Calculated properties

[HSE06 hybrid DFT] monoclinic HfO2 (P21/c), Si on Hf's site next to Sr on Hf's site, charge -1, spin 1/2, about C1 symmetry, nucleus: O with 1 Si at 1.73 Å, 1 Hf at 2.26 Å and 1 Sr at 2.61 Å, 2.08 Å from the atom with the most spin (remark: this charge is never the stable one): p-orbital spin population in the atom's PAW sphere = 0.395 electrons
[PBEsol on HSE06 geometries] alpha-quartz SiO2 (P3221), Ga on Si's site next to interstitial K, charge +1, spin 1/2, about C1 symmetry, nucleus: K with 8 O at 2.42 to 3.07 Å, part of the defect, 3.27 Å from the atom with the most spin (remark: HSE06, which gave the structure, may spread the hole too far; the isotropic part lacks core polarization): isotropic ³⁹K hyperfine coupling a = -0.22 MHz, b for ³⁹K (A∥ = a + 2b) = 0.05 MHz
[r2SCAN on HSE06 geometries] hexagonal La2O3, germanium on the lanthanum site neighboring germanium on the lanthanum site, charge -1, spin 1/2, about C1 symmetry, nucleus: La with 7 O at 2.30 to 2.93 Å, 3.82 Å from the atom with the most spin (remark: this charge is never the stable one): Voronoi spin population of the atom = 0.007 electrons
[TASK on r2SCAN geometries] O-doped 4H-SiC (P6₃mc, 1.56% of Si sites substituted, 7.6×10²⁰ cm⁻³), ordered neutral dopants, h site next to 4 C, undoped-host r2SCAN lattice, site symmetry Cs, no SOC (remark: not checked against measurements; another form is close in energy, and other methods may prefer it; one dopant per cell can't show mixed charge states): host-band free-carrier density normalised to the dopant density = 0.00
[PBEsol ΔSCF on r2SCAN geometries] bixbyite O3Y2, oxygen vacancy neighboring zirconium on the yttrium site, charge +1, on the Y site with 6 O at 2.25 to 2.33 Å, atom: Y with 5 O at 2.23 to 2.29 Å, 2.3 Å from the defect (remark: such values missed their lab check, which had only other elements): Y 3d core-level shift relative to the same site in the perfect crystal = 0.07 eV, Y 3d core-level shift with respect to the site-averaged pristine bulk value = 0.15 eV
[RPBE] perfect CsCl-structured RuAl, mode I loading normal to (111) at 0 K, fixed cross-section, no shear, slip suppressed by the minimum cell size, tension positive: normal component of stress at 18% extension = 27.3 GPa, normal component of stress at 21% extension = 27.9 GPa, normal component of stress at 24% extension = 27.9 GPa, normal component of stress at 27% extension = 28.1 GPa, normal component of stress at 30% extension = 28.2 GPa, normal component of stress at 33% extension = 28.2 GPa
[PBEsol on HSE06 geometries] alpha-quartz GeO2 (P3121), Ti on Ge's site, charge +1, spin 1/2, about C1 symmetry, nucleus: Ge with 4 O at 1.71 to 1.85 Å, 1.85 Å from the atom with the most spin (remark: a lower, rearranged state exists): germanium-73 quadrupole coupling constant (QCC) = -43.6 MHz, Voronoi spin population of the atom = -0.007 electrons
[PW6B95-D3(BJ)//ωB97X-D3(BJ)] gas-phase ligand exchange Ir(hfac)(CO)2 + BH3 → IrH(CO)2 + BH2OC(CF3)(CHC(CF3)(O)), hfac: hexafluoroacetylacetonate (remark: not checked against measurements): singlet TS enthalpy at 298 K with respect to the isolated reactants (step 1 of 2) = 2.2 kJ/mol
[binary-encounter-Bethe (BEB) theory on G0W0 levels//ωB97X-D3(BJ)] gaseous Ti(NEt2), name: (diethylamido)titanium (remark: not checked against measurements; a ground state's spin is unsure): 8 eV total electron ionisation (EI) cross-section = 0.891 Å², 10 eV total electron ionisation (EI) cross-section = 2.14 Å², 12 eV total electron ionisation (EI) cross-section = 3.32 Å², 15 eV total electron ionisation (EI) cross-section = 5.63 Å², 20 eV total electron ionisation (EI) cross-section = 9.87 Å², 30 eV total electron ionisation (EI) cross-section = 15.6 Å²
[r2SCAN meta-GGA] a-InGaZnO (In:Ga:Zn = 2:1:3), O atom (neighbours Zn at 1.93 Å (which has 4 O), Zn at 2.01 Å (3 O), Ga at 2.02 Å (4 O), Zn at 2.02 Å (4 O); 2.64 Å from the defect) at an O vacancy (charge 0; the missing O was bonded to 2 In, 1 Ga and 1 Zn; nearest metals In at 1.7 Å, Zn at 1.9 Å, Ga at 2.1 Å, In at 2.7 Å and Zn at 3.7 Å) (remark: such values missed their lab check; a learned potential made the glass; the sign means little, as η is near 1): ¹⁷O quadrupolar coupling constant C_Q = -1.83 MHz, asymmetry ηQ of the quadrupole coupling tensor = 0.84
[TASK] an N vacancy with added 2 F near the interface of Si3N4 on the polar faces of GaN, 1.4 Å into the GaN from interface 1, the Ga face, (0001), of GaN against Si3N4 (remark: one site in one model; shallow levels aren't counted; the defect moves or rebonds away from this site; a charge that is stable in HSE06 wasn't tried in r2SCAN): stable charge state at the VBM of GaN = 1 e, stable charge q at the GaN conduction-band edge Fermi level position = -1 e
[optB88-vdW//rev-vdW-DF2] NH2NH adsorbed on Ru(10-15) precovered with 1.8 (Cp) per nm², 1.69 nm² cell (remark: the same calculation in rev-vdW-DF2 missed its lab check on clean surfaces): ΔE_form (ref. NH3(g) and H2(g)) = 0.24 eV
[PBEsol on HSE06 geometries] diamond cubic Si, interstitial fluorine neighboring selenium at a substitutional site, charge 0, spin 1/2, about Cs symmetry, nucleus: Si with 4 Si at 2.36 Å, 4.46 Å from the atom with the most spin, mean of 6 alike (remark: probably depends on the cell's size; sensitive to the k-mesh; the isotropic part lacks core polarization): Fermi-contact hyperfine coupling a for silicon-29 = -21.4 MHz, axial component b of the ²⁹Si hyperfine tensor (A∥ = a + 2b) = -0.08 MHz
[HSE06 ΔSCF on r2SCAN geometries] a-GaZnO (Ga:Zn = 1:5), Zn atom (with a share of the trapped electrons; neighbours O at 1.96, 1.99 and 2.08 Å; nearest metal Zn at 2.48 Å; 1.87 Å from the defect) at an O vacancy (charge 0; the missing O was bonded to 4 Zn; nearest metals Zn at 1.5 Å, Zn at 1.5 Å, Zn at 1.9 Å, Zn at 2.4 Å and Zn at 3.4 Å) (remark: not checked against measurements; a learned potential made the glass): XPS chemical shift ΔEb of the Zn 2p level relative to its mean in the defect-free film = 0.34 eV
[r2SCAN+rVV10] cubic Al4AsSb3 (No. 215), boron on the aluminum site, alloy with ordered site occupancies: net atomic charge of B from Bader analysis, defect charge state 0 = -0.16 e
[transition-state theory on rev-vdW-DF2//r2SCAN+rVV10] NH2/OH/NH-terminated a-Si2N2O (1.7, 3.4 and 3.4 groups/nm², respectively), etch step (*NH)(*O)SiF2 + HF(g) + NH3(g) → (*NH)SiF3 + *OH + NH3(g) (HF breaking the Si-O back bond, with NH3 as the proton's relay; once the site has reacted with 1 HF), Si with initial-state bonds to F at 1.58 and 1.60 Å, to O at 1.62 Å and to N at 1.68 Å, 1.62 Å bond cleaving, in a 1.18 nm² cell (remark: r2SCAN+rVV10 missed its lab check on barriers; a higher saddle may lie on the way; a proton is already shared or passed in the adsorbed state; its edge-sharing tetrahedra may be unusually reactive; one patch of a glass that a learned potential made; one site of one small amorphous model; the surface is metastable, as it has a lower form): log10 of the rate constant in s⁻¹ for reaction from the adsorbed state at 25 °C = -18.2, log10 of the rate constant in s⁻¹ for reaction from the adsorbed state at 250 °C = -5.6, log10 of the rate constant in s⁻¹ for reaction from the adsorbed state at 600 °C = 1.1